First-principles data

crystal; space group; system; theory; remark; ²⁵Mg Fermi contact term a_iso [MHz]; axial component b of the ²⁵Mg hyperfine tensor (A∥ = A_iso + 2b) [MHz]
3C-GaP; -; complex of magnesium incorporated on the gallium sublattice and a vacancy on the phosphorus sublattice (MgGa–VP), charge -1, spin 1/2, about Cs symmetry, nucleus: Mg with 3 P at 2.52 to 2.55 Å, part of the defect, 3.28 Å from the atom with the most spin; r2SCAN on HSE06 geometries; the isotropic part lacks core polarization; 2.15; -0.51
MgO; Fm-3m; Hf on Mg's site, charge 0, spin 1, about C2h symmetry, nucleus: Mg with 6 O at 2.07 to 2.11 Å, 3.05 Å from the atom with the most spin, mean of 2 alike; r2SCAN on HSE06 geometries; the isotropic part lacks core polarization; -3.08; -0.09
alpha-GaN; -; complex of iron incorporated on the gallium sublattice and magnesium incorporated on the gallium sublattice (FeGa–MgGa), charge -1, spin 5/2, about Cs symmetry, nucleus: Mg with 4 N at 2.03 to 2.05 Å, part of the defect, 3.16 Å from the atom with the most spin; HSE06; the isotropic part lacks core polarization; -0.34; -0.16
w-AlN; -; complex of hafnium incorporated on the aluminum sublattice and magnesium incorporated on the aluminum sublattice (HfAl–MgAl), charge -1, spin 1/2, about Cs symmetry, nucleus: Mg with 4 N at 2.01 to 2.07 Å, part of the defect, 3.11 Å from the atom with the most spin; HSE06; the isotropic part lacks core polarization; 0.01; -0.05
theta-Al₂O₃; -; magnesium incorporated on the aluminum sublattice (MgAl), charge +1, spin 1, on the Al site with 6 O at a mean 1.93 Å, about Cs symmetry, nucleus: Mg with 6 O at 1.94 to 2.12 Å, part of the defect, 2.11 Å from the atom with the most spin; r2SCAN on HSE06 geometries; the isotropic part lacks core polarization; 1.60; 0.07